Calculated properties

r2SCAN gives Y2Au4InAl3 [P-4m2] an interband contribution to ε2 at 3 eV of 10 and an interband contribution to ε2 at 5 eV of 6.5. r2SCAN predicts that GeY2Zn3 [#69] has a mean atomic volume of 19.9 Å³/atom. r2SCAN gives Au2Sn2Sr [#139] an electronic density of states N(EF) with SO coupling of 0.41 per eV per atom. r2SCAN predicts that AgMg3Sr [#11] has an E_form of -0.12 eV/atom.